DFT results

[r2SCAN] SrCdAsH (P63mc): largest phonon frequency in the Brillouin zone = 1275 cm⁻¹, first moment of the normalized phonon density of states = 299 cm⁻¹, Debye temp. (from avg. phonon frequency) = 574 K, largest phonon band gap = 486 cm⁻¹, zero-point energy = 55.6 meV atom⁻¹, c_v at 298 K = 0.294 J g⁻¹ K⁻¹
[r2SCAN+rVV10] monoclinic Bi3Se4Br (C2/m, monoclinic): largest phonon frequency in the Brillouin zone = 199 cm⁻¹, ω_LO,max at Γ = 198 cm⁻¹, first moment of the normalized phonon density of states = 105 cm⁻¹, Debye temp. (from avg. phonon frequency) = 202 K, largest phonon band gap = 0 cm⁻¹, zero-point energy = 19.6 meV atom⁻¹
[r2SCAN+rVV10] tetragonal ZnMgSe2 (I-42d, tetragonal): largest phonon frequency in the Brillouin zone = 329 cm⁻¹, ω_LO,max at Γ = 329 cm⁻¹, first moment of the normalized phonon density of states = 174 cm⁻¹, Debye temp. (from avg. phonon frequency) = 334 K, largest phonon band gap = 49 cm⁻¹, zero-point energy = 32.4 meV atom⁻¹
[r2SCAN+U] rhombohedral MnMg2BiO6 (R3, rhombohedral) (remark: may be too low, without LO-TO splitting): largest phonon frequency in the Brillouin zone = 633 cm⁻¹
[r2SCAN] Li3AuO3 (P42/mnm): largest phonon frequency in the Brillouin zone = 686 cm⁻¹, ω_LO,max at Γ = 686 cm⁻¹, first moment of the normalized phonon density of states = 388 cm⁻¹, Debye temp. (from avg. phonon frequency) = 745 K, largest phonon band gap = 26 cm⁻¹, zero-point energy = 72.2 meV atom⁻¹
[r2SCAN+rVV10] triclinic Ag2BaGeSe3S (P1, triclinic): largest phonon frequency in the Brillouin zone = 389 cm⁻¹, ω_LO,max at Γ = 389 cm⁻¹, first moment of the normalized phonon density of states = 134 cm⁻¹, Debye temp. (from avg. phonon frequency) = 257 K, largest phonon band gap = 83 cm⁻¹, zero-point energy = 24.9 meV atom⁻¹
[r2SCAN] trigonal Ta4Sr5O15 (P-3c1, trigonal): largest phonon frequency in the Brillouin zone = 876 cm⁻¹, first moment of the normalized phonon density of states = 324 cm⁻¹, Debye temp. (from avg. phonon frequency) = 621 K, largest phonon band gap = 51 cm⁻¹, zero-point energy = 60.2 meV atom⁻¹, c_v at 298 K = 0.339 J g⁻¹ K⁻¹
[r2SCAN] monoclinic BiCsO2 (C2/c, monoclinic): largest phonon frequency in the Brillouin zone = 596 cm⁻¹, ω_LO,max at Γ = 595 cm⁻¹, first moment of the normalized phonon density of states = 213 cm⁻¹, Debye temp. (from avg. phonon frequency) = 409 K, largest phonon band gap = 33 cm⁻¹, zero-point energy = 39.6 meV atom⁻¹